Computed values

When a Ga-on-P antisite (Ga_P) in 3C-gallium(III) phosphide (charge -2, atom: P with 4 Ga at 2.33 to 2.39 Å, 3.9 Å from the defect) is calculated with r²SCAN, the Bader charge of P (ground state) is -0.80 e and the change in the Bader charge of P (from the perfect crystal) is 0.00 e.
When an O–Si defect pair (O_P–Si_In) in zinc blende indium(III) phosphide [No. 216] (q = +2) is calculated with r²SCAN, the Bader charge of P (mean over 2 atoms 2.7 Å from the defect's centre) is -1.04 e, the Bader charge of P (one atom 2.8 Å from the defect's centre) is -1.00 e, the Bader charge of In (one atom 2.9 Å from the defect's centre) is 1.01 e, the Bader charge of In (mean over 2 atoms 3.9 Å from the defect's centre) is 0.81 e, the Bader charge of In (mean over 2 atoms 4.0 Å from the defect's centre) is 0.82 e and the Bader charge of P (mean over 2 atoms 4.2 Å from the defect's centre) is -0.81 e.
When P interstitial in a-Ta50Si20N30 (starting positions at the largest voids, after relaxation, mean over sites) is calculated with r²SCAN (remark: a learned potential made the glass), the Bader charge of P (at the easiest hop's saddle) is -1.40 e, the Bader volume of P (at the easiest hop's saddle) is 18.8 Å³, the magnetic moment of P (at the easiest hop's saddle) is 0 μB and the distance from P to its nearest atom (at the easiest hop's saddle) is 2.29 Å.